Task: estimate the optB86b-vdW on r²SCAN geometries result for solute V atoms in Ta₂N (No. 162) (chemical-potential range limited by precipitation of the pure elements or by vacancies forming spontaneously, without other compounds as competing phases) (remark: the same calculation in r2SCAN missed its lab check).
Answer: equilibrium activation energy for diffusion by the Ta vacancy mechanism, relative to its most stable site (Ta-rich limit) 5.94 eV and activation energy for Ta-vacancy-mediated diffusion at equilibrium under N-rich conditions, referenced to the most stable site 4.40 eV